crystal; space group; system; functional; remark; result; measured
w-indium(III) nitride; -; -; HSE06; -; theoretical E_g 0.69 eV; band gap 0.7 eV (300 K, direct)
AsCaNi2Si (100) surface; I4mm; film 6.0 angstroms in thickness; r²SCAN; -; electron work function 3.91 eV; -
Na3CoO2; P42/mnm; (100) surface, 4.6 Å film; HSE06; -; "average nearest-neighbour interatomic distance 2.009 Å; separation of the film's two opposite outermost atomic planes 4.160 Å; minimum interatomic distance 1.730 Å"; -
Fe4GaZn (010) surface; C2/m; film 8.1 angstroms in thickness; r²SCAN; -; electron work function 4.70 eV; -
F6MnNaRb2; -; (100) film, approx. thickness 12 Å, Cl instead of the outermost F; PBEsol+DMFT; -; theoretical E_g 1.48 eV; -
CdHgZnSe3; Cm; (010) surface, 10.5 Å film; optB86b-vdW; doubtful: it includes the strain energy of another functional's geometry; surface energy γ 0.40 J m-2; -
Ga2GeSe; I-42d; (110) surface, 4.0 Å film; vdW-DF-cx; -; E_vac − E_VBM 5.11 eV; -
moganite (silicon dioxide); C2/c; H dopant on an O site (site 1 of 3), 1 out of 24; PBEsol; -; "theoretical widest DOS gap near the Fermi level E_F 3.418 eV; theoretical energy separation between the highest filled and lowest empty states 1.130 eV"; undoped SiO2 (hexagonal, P3121): band gap 8.9 eV (direct)
C2TiV2; -; (11-20) film, roughly 7 angstroms thick, using the ordered phase's crystallographic axes, outermost titanium atoms replaced by zirconium; PBEsol; -; "average nearest-neighbour interatomic distance 1.972 Å; distance between the outermost atomic planes 6.181 Å; nearest-neighbor distance between a substituted site and the rest of the film 2.192 Å"; -
MgSc2Au2; P4/mbm; -; r²SCAN; -; "cell parameter a 7.633 Å; unit-cell edge length c 3.499 Å; volumetric mass density 8.278 g cm⁻³; average nearest-neighbour interatomic distance 2.828 Å; minimum interatomic distance 2.795 Å"; -
In4Pd5Zr (110) surface; P4/mmm; film 9.4 angstroms in thickness; r²SCAN+SOC; doubtful: it includes the strain energy of another functional's geometry; surface energy γ 0.92 J m-2; -
CuRh2Sr3; R-3c; neutral vacancy on the Rh sublattice, 24-atom supercell, elemental reference states; HSE06; doubtful: it includes the strain energy of another functional's geometry; formation enthalpy 0.59 eV; -
MnFeCoNi; I-4m2; -; PBEsol; -; ΔE_f 0.02 eV/atom; -
NbC; P-6m2; -; HSE12; -; theoretical E_g 0.00 eV; NbC (phase not stated): band gap 0 eV (a metal, no gap)
N2OZr2 (100) surface; I4/mmm; film 8.0 angstroms in thickness; r²SCAN; -; surface energy γ 1.12 J m-2; -
TaNiCu; P-6m2; -; PBEsol; -; Debye temperature from elastic constants 352.8 K; -
MgYPt2; P4/mmm; (110) surface, 4.9 Å film; PBEsol; doubtful; electron work function 3.71 eV; -
trivanadium heptoxide; Pmmn; neutral interstitial Li, 40-atom supercell; r²SCAN+D3(BJ); -; "theoretical widest DOS gap near the Fermi level E_F 1.521 eV; theoretical energy separation between the highest filled and lowest empty states 0.000 eV"; -
Fe3Ni2Pt4; C2/m; -; EAM (force field); -; "Hill shear modulus 36.34 GPa; isotropic Young's modulus in the Voigt–Reuss–Hill (VRH) scheme 102.2 GPa; VRH Poisson's ratio 0.407; longitudinal sound velocity v_l (polycrystalline) 3.821 km s⁻¹; transverse elastic wave velocity in the polycrystal 1.516 km s⁻¹; Debye temperature from elastic constants 220.8 K"; -
ordered Ta1.5Nb0.5S5; P1; -; r²SCAN; -; avg. distance from Nb to its 6 NNs 2.509 Å; -
Al5As4GaP2; P3m1; neutral Al antisite on the P site (next to 4 Al), 48-atom supercell, elemental reference states; r²SCAN; doubtful; formation enthalpy 4.28 eV; -
Au2CuNi3Sn6 (10-10) surface; P-3m1; film 10.6 angstroms in thickness; SG4; -; electron work function 4.26 eV; -
LaAuCuGa2; P4/nmm; (110) surface, 6.5 Å film; HSE06; -; electronic density of states near the Fermi level (within about 0.2 eV) 0.682 states/eV per atom; -
AlC2SnTi6; Fm-3m; -; LDA; -; volume 14.1 Å^3/atom; -
CaGePt; P21/c; -; PBEsol; -; ΔE_f -0.90 eV/atom; -
Zr2Ni4ZnAl; P-3m1; (11-20) surface, 10.1 Å film; HSE06; -; electron work function 4.22 eV; -
beta-selenium(IV) oxide; Pmc21; Fe dopant on a Se site (site 1 of 2), 12.5% Fe-doped; r²SCAN+rVV10; -; "theoretical widest DOS gap near the Fermi level E_F 0.963 eV; theoretical energy separation between the highest filled and lowest empty states 0.287 eV"; -
Cu2GaTe4Zn; I-42m; Mn dopant on a Cu site, 1 out of 8; PBEsol; -; "electronic density of states near the Fermi level (within about 0.4 eV) 0.358 states/eV per atom; spin polarization near E_F 10.48 %; total spin magnetic moment of the cell 4.472 μB; maximum local spin moment 4.044 μB"; -
yttrium scandate (10-11) surface; R-3; film 18.2 angstroms in thickness; MACE-MPA-0+D3(BJ) (machine-learned potential); -; surface energy γ 1.97 J m-2; -
Ba2Pt; R-3m; -; r²SCAN+SOC; -; "electronic density of states near the Fermi level (within about 0.2 eV) 0.512 states/eV per atom; mean magnitude of the group velocity on the Fermi surface 4.338 10⁵ m/s"; -
AsBrCdHg; Pmma; -; r²SCAN+rVV10+SOC; doubtful: it includes the strain energy of another functional's geometry; ΔE_f -0.50 eV/atom; -
CuSn2 (001) surface; Pnma; film 11.7 angstroms in thickness; r²SCAN; -; "average nearest-neighbour interatomic distance 2.692 Å; separation of the film's two opposite outermost atomic planes 10.20 Å; minimum interatomic distance 2.616 Å"; -